Computed values

With r²SCAN, we obtain for an O atom (bonded to 2 In and 2 Ga; 3.22 Å from the defect) at an O vacancy holding one H (charge +1; as H on metal; the missing O was bonded to 2 In and 1 Ga; nearest metals Ga at 1.9 Å, In at 2.3 Å, In at 2.6 Å, In at 3.2 Å and In at 3.4 Å) in a-InGaO (In:Ga = 2:1) (remark: such values missed their lab check; a learned potential made the glass) a nuclear quadrupole coupling constant C_Q of ¹⁷O of -2.24 MHz and a η (EFG) of 0.50.

Calculations on an O atom (bonded to 3 In; to 3 In and 1 Ga without the defect; 2.58 Å from the defect) at an O vacancy (charge +2; the missing O was bonded to 4 In; nearest metals In at 2.2 Å, In at 2.6 Å, In at 2.7 Å, In at 3.1 Å and In at 3.6 Å) in non-crystalline In–Ga–Zn oxide with [In]:[Ga]:[Zn] = 3:1:1 with LAK on r2SCAN geometries (remark: such values missed their lab check; a learned potential made the glass) yield a nuclear quadrupole coupling constant C_Q of ¹⁷O of 4.97 MHz.

Calculations on an O atom (of a hydroxyl; neighbours Ga at 1.86 Å (which has 5 O), In at 2.26 Å (6 O); H at 0.982 Å; 0.98 Å from the defect) at interstitial H (charge +1; as a hydroxyl; nearest metals Ga at 2.3 Å, Ga at 2.5 Å, Ga at 2.7 Å, In at 2.9 Å and In at 3.1 Å) in a-InGaO (In:Ga = 1:5) with r²SCAN (remark: such values missed their lab check; a learned potential made the glass) yield a nuclear quadrupole coupling constant C_Q of ¹⁷O of -5.19 MHz and a η (EFG) of 0.85.

Calculations on an O atom (bonded to 3 Ga at 1.90 to 1.93 Å) in amorphous In-Ga oxide (In:Ga = 1:2) (defect-free, quenched sample 5) with HSE06 on r2SCAN geometries (remark: such values missed their lab check; a learned potential made the glass) yield a nuclear quadrupole coupling constant C_Q of ¹⁷O of 3.97 MHz.

Calculations on an O atom (bonded to 1 In and 3 Zn; 3.34 Å from the defect) at an O vacancy with one H 3.8 Å away (charge -1; as H on metal; the missing O was bonded to 3 In and 1 Zn; the metals nearest to the vacant site are Zn at 1.8 Å, In at 1.8 Å, In at 2.2 Å, Zn at 2.9 Å and In at 3.2 Å) in a-InZnO (In:Zn = 2:1) with HSE06 on r2SCAN geometries (remark: such values missed their lab check; a learned potential made the glass; it may ionize in a larger cell; metals trap two of the electrons, and in HSE06 such forms are almost never as stable as charge +1) yield a nuclear quadrupole coupling constant C_Q of ¹⁷O of 1.51 MHz.

With r²SCAN, we obtain for an O atom (bonded to 1 In and 2 Ga; 3.90 Å from the defect) at interstitial H (charge -1; as H on metal; nearest metals In at 1.8 Å, In at 1.9 Å, Ga at 2.9 Å, Ga at 3.0 Å and Ga at 3.1 Å) in non-crystalline In–Ga–Zn oxide with [In]:[Ga]:[Zn] = 3:2:1 (remark: such values missed their lab check; a learned potential made the glass; usually not the lowest form at this charge; includes a lasting rearrangement of the glass; the sign means little, as η is near 1) a nuclear quadrupole coupling constant C_Q of ¹⁷O of 4.69 MHz and a η (EFG) of 0.95.

With LAK on r2SCAN geometries, we obtain for an O atom (bonded to 3 Ga; 3.69 Å from the defect) at an O vacancy holding one H (charge +1; as H on metal; the missing O was bonded to 3 Ga; nearest metals Ga at 1.8 Å, Ga at 2.1 Å, Ga at 2.4 Å, Ga at 3.2 Å and Ga at 3.5 Å) in non-crystalline Ga2O3 (remark: such values missed their lab check; a learned potential made the glass) a nuclear quadrupole coupling constant C_Q of ¹⁷O of 5.15 MHz.

Calculations on an O atom (bonded to 3 Ga; 2.92 Å from the defect) at an O vacancy with one H 2.1 Å away (charge -1; as H on metal; the missing O was bonded to 3 Ga; the metals nearest to the vacant site are Ga at 1.5 Å, Ga at 1.7 Å, Ga at 2.5 Å, Ga at 3.5 Å and Zn at 3.5 Å) in a-GaZnO (Ga:Zn = 5:1) with HSE06 on r2SCAN geometries (remark: such values missed their lab check; a learned potential made the glass; metals trap two of the electrons) yield a nuclear quadrupole coupling constant C_Q of ¹⁷O of 6.38 MHz.

With r²SCAN, we obtain for an O atom (bonded to 1 In and 2 Ga; 3.53 Å from the defect) at an O vacancy holding one H (charge -1; as H on metal; the missing O was bonded to 2 In, 1 Ga and 1 Zn; nearest metals In at 2.1 Å, Zn at 2.1 Å, Ga at 2.3 Å, In at 2.9 Å and Ga at 3.4 Å) in amorphous In-Ga-Zn oxide (In:Ga:Zn = 2:3:1) (remark: such values missed their lab check; a learned potential made the glass; it may ionize in a larger cell; metals trap two of the electrons, and in HSE06 such forms are almost never as stable as charge +1) a nuclear quadrupole coupling constant C_Q of ¹⁷O of 4.68 MHz and a η (EFG) of 0.32.

With HSE06 on r2SCAN geometries, we obtain for an O atom (bonded to 1 In, 1 Ga and 2 Zn; 2.96 Å from the defect) at an O vacancy holding one H (charge -1; as H on metal; the missing O was bonded to 2 Ga and 2 Zn; nearest metals Ga at 1.6 Å, Zn at 1.7 Å, Zn at 2.0 Å, Ga at 2.5 Å and Zn at 3.4 Å) in amorphous InGaZnO4 generated with a cooling rate of 3 K/ps (remark: such values missed their lab check; a learned potential made the glass; it may ionize in a larger cell; metals trap two of the electrons, and in HSE06 such forms are almost never as stable as charge +1) a nuclear quadrupole coupling constant C_Q of ¹⁷O of 2.54 MHz.

Calculations on an O atom (bonded to 3 Ga; to 4 Ga without the defect; 3.52 Å from the defect) at an O vacancy (charge +2; the missing O was bonded to 2 Ga and 1 Zn; nearest metals Zn at 1.7 Å, Ga at 2.2 Å, Ga at 2.6 Å, Ga at 3.1 Å and Zn at 3.1 Å) in a-GaZnO (Ga:Zn = 2:1) with LAK on r2SCAN geometries (remark: such values missed their lab check; a learned potential made the glass; includes a lasting rearrangement of the glass) yield a nuclear quadrupole coupling constant C_Q of ¹⁷O of 5.68 MHz.

Calculations on an O atom (bonded to 3 Ga; 3.95 Å from the defect) at an O vacancy (charge +2; the missing O was bonded to 2 Ga and 1 Zn; nearest metals Ga at 1.6 Å, Ga at 2.4 Å, Zn at 2.7 Å, Ga at 3.0 Å and Ga at 3.5 Å) in non-crystalline In–Ga–Zn oxide with [In]:[Ga]:[Zn] = 1:4:1 with r²SCAN (remark: such values missed their lab check; a learned potential made the glass; includes a lasting rearrangement of the glass) yield a nuclear quadrupole coupling constant C_Q of ¹⁷O of 5.87 MHz and a η (EFG) of 0.20.